Calculated properties

Li4N6Si2Sr3 (No. 12) (temperature: 600 K) was studied in r²SCAN, where its cubic forces at classical thermal displacements percent of harmonic equals 22, its four phonon percent of heat carrying phonons scattering equals 16 and its tunnelling percent of conductivity equals 33.